Q: What does r2SCAN+rVV10 give for Na2BaGeTe4 (I-42m, tetragonal)?
A: The energy separation between the two highest valence bands is 0.48 eV.

Q: What does DFT (r2SCAN) give for Zn3(AsO4)2 (C2/c, monoclinic)?
A: The energy separation between the two highest valence bands is 0.00 eV.

Task: estimate the DFT (r2SCAN) result for NbO(PO4) (Pna21, orthorhombic).
Answer: energy separation between the two highest valence bands 0.00 eV

Task: estimate the DFT (r2SCAN) result for the magnesium platinum oxide MgPtO3 (R3c, rhombohedral).
Answer: energy separation between the two highest valence bands 0.06 eV

Task: estimate the DFT (r2SCAN) result for YAsO4 (P21/c, monoclinic).
Answer: energy separation between the two highest valence bands 0.00 eV

Q: What does DFT (r2SCAN) give for Sr2Ti4O9F2 (C2/m)?
A: The energy separation between the two highest valence bands is 0.02 eV.

Task: estimate the r2SCAN+rVV10 result for C24H27N3O8SZn (P1).
Answer: energy separation between the two highest valence bands 0.03 eV

Q: What does r2SCAN+rVV10 give for Rb2K5O2Br3 (I4/mmm, tetragonal)?
A: The energy separation between the two highest valence bands is 0.00 eV.